First-principles data

DFT (r2SCAN) run on In5CuSr [I4mm] finished: volume = 25.5 Å³ per atom
r2SCAN+rVV10 run on Pd5As3 [I-43m] finished: formation energy = -0.25 eV per atom
a learned potential, on a structure that the potential relaxed and DFT didn't run on W4TiSiB2 [I4/mcm] finished: volume by a learned potential, on a structure that it relaxed and DFT didn't = 12.41 Å³ per atom, formation energy by a learned potential, on a structure that it relaxed and DFT didn't = -0.439 eV per atom, energy above rivals by a learned potential, on a structure that it relaxed and DFT didn't = 11 meV per atom
r2SCAN+U run on AlCo2LaO5 [P1] finished: calculated band gap = 2.57 eV
DFT (r2SCAN) run on Ba2K2SCl4 [Cm] finished: density = 3.07 g/cm³, energy above competing phases = 24 meV/atom, cohesive energy = 4.04 eV/atom
DFT (r2SCAN) run on CoTa3B4 [Cmcm] finished: volume = 10.3 Å³ per atom
DFT (r2SCAN) run on ZrMn2Ga2 [I4/mmm] finished: formation energy = -0.34 eV per atom
hybrid DFT (HSE06) run on TiScO3 [R-3] finished: calculated least direct gap = 2.38 eV
r2SCAN+rVV10 run on Zn2Y2Se5 [Cm] finished: density = 5.04 g/cm³, energy above competing phases = 17 meV/atom, cohesive energy = 4.41 eV/atom
DFT (r2SCAN) run on Sn2Au7C [Cmce] finished: calculated band gap = 0.00 eV
DFT (r2SCAN) run on Cs3SiTe3 [C2/m] finished: volume = 46.7 Å³ per atom
r2SCAN+rVV10 run on Sc2Mg2Te5 [C2/m] finished: density = 5.05 g/cm³, cohesive energy = 3.92 eV/atom
DFT (r2SCAN) run on Ti3V2Fe10Sn2Ge2Sb [I4/mmm] (remark: the magnetic order is undecided) finished: magnetic moment = 0.00 μB per atom
hybrid DFT (HSE06) run on Cr2SeSI2 [P2_1/m] finished: calculated band gap = 1.08 eV
r2SCAN+rVV10 run on HfAu2S3 [P1] finished: volume = 21.3 Å³ per atom
hybrid DFT (HSE06) run on IrPtCa2F8 [C2/m] finished: formation energy = -2.58 eV per atom